Calculated properties

Compound, Case, Theory, Remark, Result
amorphous InGaZnO4, "O atom (bonded to 2 In and 1 Ga; 2.57 Å from the defect) at interstitial H (charge -1; as H on metal; nearest metals In at 1.9 Å, In at 2.0 Å, Ga at 3.2 Å, Ga at 3.3 Å and Ga at 3.4 Å)", DFT-r2SCAN, "such values missed their lab check; a learned potential made the glass; usually not the lowest form at this charge; includes a lasting rearrangement of the glass; the sign means little, as η is near 1", oxygen-17 quadrupolar coupling C_Q -2.40 MHz; electric field gradient asymmetry parameter 0.95
a-SiO2 with a surface OH coverage of 4.1 per nm², "HfI4 adsorbed, 1.45 nm² supercell, gas pressure 10 Pa", transition-state theory on r2SCAN+rVV10, not checked against measurements; one patch of a glass that a learned potential made; the reference surface relaxed to a lower form; the slab has a lower form, "log10 of the equilibrium fractional coverage by the intact molecule at 250 °C, ignoring reactions -2.4"